Calculated properties

The (100) surface of antiperovskite La3InO (space group Pm-3m) was studied in RPBE, where its adsorption energy of whole N2 in RPBE equals -1.93 eV.

Within RPBE, the (101) surface of YCoGa (space group Pnma) is found to have an adsorption energy of whole N2 in RPBE of -1.09 eV.

Within RPBE, a CaTbTl2(111) slab (space group P4/mmm) is found to have an adsorption energy of whole N2 in RPBE of -0.28 eV.

a La4InTe3(100) slab (space group Pm-3m) was studied in RPBE, where its adsorption energy of whole N2 in RPBE equals -0.72 eV.